Simulation summary

ordered CuAl<sub>0.5</sub>Ga<sub>0.5</sub>S<sub>2</sub> in I-4 by PBEsol -> crystallographic density D<sub>x</sub> 4.019 g/cm³, mean NN distance 2.273 Å, a-axis length 5.272 Å, lattice parameter c 10.47 Å, avg. distance from Al to its 4 NNs 2.269 Å, avg. distance from Ga to its 4 NNs 2.290 Å
In4Ga4P2SbAs5 in Fmm2 by PBE -> crystallographic density D<sub>x</sub> 5.061 g/cm³, mean NN distance 2.535 Å, a-axis length 8.420 Å, lattice constant b 8.424 Å, lattice parameter c 23.99 Å, avg. distance from As to its 4 NNs 2.587 Å
BaSc2ZrO6 in Pmc21 by PBEsol -> crystallographic density D<sub>x</sub> 5.466 g/cm³, mean NN distance 2.128 Å, a-axis length 8.199 Å, lattice constant b 5.417 Å, lattice parameter c 5.670 Å, avg. distance from Zr to its 8 NNs 2.267 Å
Cd3HgS4 in P-43m by PBEsol -> crystallographic density D<sub>x</sub> 5.534 g/cm³, mean NN distance 2.529 Å, a-axis length 5.847 Å, avg. distance from Hg to its 4 NNs 2.549 Å, avg. distance from Cd to its 4 NNs 2.526 Å
SrCaPt<sub>3</sub>O<sub>8</sub> in R3m by PBE -> crystallographic density D<sub>x</sub> 7.609 g/cm³, mean NN distance 2.097 Å, a-axis length 6.351 Å, lattice parameter c 15.76 Å, avg. distance from Ca to its 6 NNs 2.397 Å, avg. distance from Sr to its 6 NNs 2.464 Å
Sn3Ge in P-4m2 by PBE -> crystallographic density D<sub>x</sub> 5.362 g/cm³, mean NN distance 2.755 Å, avg. distance from Ge to its 4 NNs 2.725 Å, avg. distance from Sn to its 4 NNs 2.804 Å
ordered ZnSi<sub>0.5</sub>Ge<sub>0.5</sub>N<sub>2</sub> in Pc by PBEsol -> crystallographic density D<sub>x</sub> 5.532 g/cm³, mean NN distance 1.832 Å, a-axis length 5.110 Å, lattice constant b 5.342 Å, lattice parameter c 8.121 Å, lattice angle β of the conventional cell 128.9 °
HfZrN<sub>2</sub>S in Cm by r2SCAN -> crystallographic density D<sub>x</sub> 7.749 g/cm³, mean NN distance 2.217 Å, a-axis length 14.23 Å, lattice constant b 3.444 Å, lattice parameter c 8.726 Å, lattice angle β of the conventional cell 97.60 °